According to rVV10, monoclinic C₅H₅BO₄ (space group P2₁/c) (+1.2% biaxial strain in the (001) plane) has a mh* (harmonic average over directions) of 2.424 m_e, a strain energy per atom of 0.295 meV/atom and a ⟨σ∥⟩ (tension positive) of 0.407 GPa. At the rMS-RPBEl level, Ba2BiPO6 (space group Fm-3m) (remark: doubtful) shows a mh* (harmonic average over directions) of 1.098 m_e.